{"compound": "NH2N adsorbed on Rh(111)", "method": "rev-vdW-DF2", "shortest N–Rh bond length between adsorbate and surface [Å]": 1.98, "N–N bond length in the adsorbate [Å]": 1.36, "N–H bond length in the adsorbate [Å]": 1.02}